formula & case & theory & remark & gas-phase electronic part of the Gibbs energy barrier at 25 °C [kJ/mol] & continuum solvation part of the Gibbs energy barrier at 25 °C [kJ/mol] & zero-point part of the Gibbs energy barrier at 25 °C [kJ/mol] & thermal enthalpy part of the Gibbs energy barrier at 25 °C [kJ/mol] & entropic (-TΔS) part of the Gibbs energy barrier at 25 °C [kJ/mol] \\
\hline
HF-assisted H2O2 oxidation of the Si-Si bond of the Si model cluster SiH(OH)2-SiH3 in aqueous solution & 3 further explicit waters, etchant at 1 mol/L, its parts already together, multistep oxidation & ωB97M-V/SMD//B3LYP-D4 & this method missed its lab check & 19.4 & 15.6 & 2.1 & -2.9 & 57.3 \\